DFT results

the reaction Ru(C2H5)Cp(CO)2* → Ru(cyclo[CCHCHCHCH])(C2H5)(CO)2* + H* on Ru(0001) precovered with 7.5 H per nm², 1.59 nm² cell; harmonic transition-state theory on RPBE//rev-vdW-DF2 (remark: may be too fast, as any rise to the separated fragments isn't counted); base-10 logarithm of the forward reaction rate constant in s⁻¹ at 200 °C 9.1; base-10 logarithm of the forward reaction rate constant in s⁻¹ at 300 °C 9.8; base-10 logarithm of the forward reaction rate constant in s⁻¹ at 400 °C 10.2; log10 of the reactive sticking probability at 300 °C, assuming no blocking by the layer -9.7
the reaction Hf(NH2)I* → Hf(NH)I* + H* on Hf/N-terminated HfN(100); harmonic transition-state theory on RPBE//rev-vdW-DF2 (remark: the program warned about an electronic state; the barrier may be too low, as DFT didn't follow the whole path); base-10 logarithm of the forward reaction rate constant in s⁻¹ at 200 °C 5.8; base-10 logarithm of the forward reaction rate constant in s⁻¹ at 300 °C 7.0; base-10 logarithm of the forward reaction rate constant in s⁻¹ at 400 °C 7.9; base-10 logarithm of the per-site reverse rate constant in s⁻¹ at 300 °C and unit coverages 1.5